Computed values

[r2SCAN+U+rVV10] Cs3NaCr2Cl9 (P-3m1): energy above the convex hull = 23 meV/atom, density ρ = 3.58 g/cm³